Calculations on Ag4La3Si4 [Immm] with DFT-r2SCAN yield a mean interband ε2 from 800 to 2500 nm of 26.
With r2SCAN+U, we obtain for Cu3LaNi4O12 [Im-3] a site moments (Cu) of 0.11 μB, a site moments (Ni) of 1.16 μB and a site moments (O) of -0.09 μB.
With DFT-r2SCAN, we obtain for CrPd3Se4 [P-43m] a nearest neighbours (Cr–Se) of 2.33 Å and a nearest neighbours (Pd–Se) of 2.45 Å.
Calculations on C14H10N2 [P21/c] with r2SCAN+rVV10 yield a field gradient Vzz (N) of -8.10 ×10²¹ V/m², a field gradient's asymmetry (N) of 0.16, a quadrupole coupling size (N) of 4.00 MHz and a highest NQR line (N) of 3.16 MHz.
With r2SCAN+rVV10, we obtain for AlSe [R3m] an energy above hull of 11 meV/atom, a cohesive energy of 4.04 eV/atom and a density of 3.52 g/cm³.
Calculations on Be2Br3Cl [Cm] with r2SCAN+rVV10 yield an elastic constant (C11) of 17.5 GPa, an elastic constant (C12) of 4.6 GPa, an elastic constant (C13) of 4.8 GPa, an elastic constant (C22) of 58.9 GPa, an elastic constant (C23) of 4.9 GPa and an elastic constant (C33) of 17.6 GPa.
Calculations on IrMg2O8Rh [Cmmm] with DFT-r2SCAN yield a sunlight absorbed by an opaque piece of 63 %, a daylight through a 10 nm film of 39 %, a width of hyperbolic range of 0.00 eV and a mean interband ε2 from 800 to 2500 nm of 9.4.
With r2SCAN+rVV10, we obtain for Ag2Br4Pd [Cmce] a mean Bader basin volume (Ag) of 20.0 Å³, a mean Bader basin volume (Pd) of 18.6 Å³ and a mean Bader basin volume (Br) of 30.3 Å³.
With DFT-r2SCAN, we obtain for AuMg4Pt [P4/mmm] an absorption of a small sphere in water (400 to 700 nm) of 17 μm²/μm³ and an absorption of a small sphere in water (700 to 1350 nm) of 3.6 μm²/μm³.
With r2SCAN+rVV10, we obtain for Ag3PaPb2Se6 [C2/m] a mean Bader basin volume (Ag) of 20.2 Å³, a mean Bader basin volume (Pb) of 24.3 Å³, a mean Bader basin volume (Pa) of 20.2 Å³ and a mean Bader basin volume (Se) of 28.0 Å³.
With DFT-r2SCAN, we obtain for TaW2 [P-3m1] a nearest neighbours (W–W) of 2.76 Å and a nearest neighbours (Ta–W) of 2.78 Å.
With r2SCAN with spin–orbit coupling, we obtain for F3K2MoNaO3 [P42nm] a valence spin splitting of 1 meV and a conduction spin splitting of 5 meV.
With DFT-r2SCAN, we obtain for In4Sc3Ti [P4/mmm] a site moments (Ti) of -1.03 μB.
Calculations on Al8Fe4Sr [I4/mmm] with DFT-r2SCAN yield a mean Bader charge (Sr) of 1.20 e, a mean Bader charge (Fe) of -1.42 e and a mean Bader charge (Al) of 0.56 e.
With DFT-r2SCAN, we obtain for Au3Cu2In3Pd [P-62m] an interband ε2 (0.5 eV) of 104, an interband ε2 (0.75 eV) of 62, an interband ε2 (1 eV) of 41, an interband ε2 (1.25 eV) of 32, an interband ε2 (1.5 eV) of 19 and an interband ε2 (2 eV) of 9.4.
With r2SCAN shifted to the HSE06 gap, we obtain for Al2BaS6Si [P1] a refractive index at 589 nm (at 24° from c) of 2.24, a refractive index at 589 nm (at 41° from a) of 2.25 and a refractive index at 589 nm (at 60° from a) of 2.28.
With DFT-r2SCAN, we obtain for YPt2Cu3 [Imm2] an interband ε2 (0.5 eV) of 17, an interband ε2 (0.75 eV) of 28, an interband ε2 (1 eV) of 55, an interband ε2 (1.25 eV) of 47, an interband ε2 (1.5 eV) of 32 and an interband ε2 (2 eV) of 24.
With DFT-r2SCAN, we obtain for Mg4Rh2SnSi [P-6m2] an interband ε2 (0.5 eV) of 29, an interband ε2 (0.75 eV) of 17, an interband ε2 (1 eV) of 18, an interband ε2 (1.25 eV) of 14, an interband ε2 (1.5 eV) of 13 and an interband ε2 (2 eV) of 15.
With DFT-r2SCAN, we obtain for As2Ru2Sr [I4/mmm] an interband ε2 (3 eV) of 11 and an interband ε2 (5 eV) of 6.9.
With DFT-r2SCAN, we obtain for ClO18Ru6Sr4 [I23] a bulk over shear modulus of 2.12, a longitudinal sound speed of 5.25 km/s, a transverse sound speed of 2.83 km/s, a mean sound speed of 3.16 km/s, a Debye temperature of 393 K and a minimum lattice thermal conductivity of 1.1 W/(m K).
Calculations on La3Ga4Cl [I4/mcm] with DFT-r2SCAN (remark: metallic, and in good metals electrons carry most of the heat) yield an electronic thermal conductivity by Wiedemann Franz at 300 K of 14 W/(m K), a bulk over shear modulus of 1.34, a longitudinal sound speed of 4.64 km/s, a transverse sound speed of 2.84 km/s, a mean sound speed of 3.13 km/s, a Debye temperature of 324 K and a minimum lattice thermal conductivity of 0.69 W/(m K).
Calculations on AuIn2Pd8 [C2/m] with DFT-r2SCAN yield a mean interband ε2 from 800 to 2500 nm of 40.
With r2SCAN+rVV10, we obtain for CuHfInSeTe2 [Cmcm] a quadrupole coupling size (In) of 45.8 MHz, a highest NQR line (In) of 7.63 MHz, a field gradient Vzz (Hf) of -8.01 ×10²¹ V/m², a field gradient's asymmetry (Hf) of 0.09, a quadrupole coupling size (Hf) of 653 MHz and a highest NQR line (Hf) of 140 MHz.
Calculations on Ca3N3W [Cmcm] with DFT-r2SCAN yield a magnetisation of 0.050 T and a spin polarisation at Fermi level of 23 %.
With r2SCAN+U, we obtain for Cl4ILiNp [C2/m] a largest spin moment within a sphere of 2.88 μB.
Calculations on Se3Sn4Te [Pm] with DFT-HSE06 yield a calculated band gap of 0.00 eV.
Calculations on CrF6In2Zn [I4/mmm] with r2SCAN+U yield an effective density of valence states at 300 K of 9e+19 per cm³, a distance to the next valence band of its spin of 1.02 eV and a distance to the valence top of the other spin of 1.44 eV.
With DFT-r2SCAN, we obtain for CoNi2As4 [C2/m] a colour CIELAB (L*) of 79, a colour CIELAB (a*) of 0.00, a colour CIELAB (b*) of 2 and a colour CIELAB (C*) of 2.
With DFT-r2SCAN, we obtain for LiMgPS4 [I-4] a mean Bader basin volume (Li) of 3.7 Å³, a mean Bader basin volume (Mg) of 6.6 Å³, a mean Bader basin volume (P) of 10.2 Å³ and a mean Bader basin volume (S) of 34.4 Å³.
Calculations on KTlZnBr4 [P21/m] with r2SCAN with spin–orbit coupling yield a valence spin splitting of 0.00 meV, a valence spin splitting coefficient α of 0.00 eV Å, a conduction spin splitting of 0.00 meV and a conduction spin splitting coefficient α of 0.00 eV Å.
With DFT-r2SCAN, we obtain for MnSe3Zr [C2/m] an energy above hull of 85 meV/atom, a cohesive energy of 4.54 eV/atom and a density of 5.20 g/cm³.
With r2SCAN+rVV10, we obtain for AuCaLaTe3 [Cmcm] a quadrupole coupling size (La) of 10.2 MHz and a highest NQR line (La) of 2.09 MHz.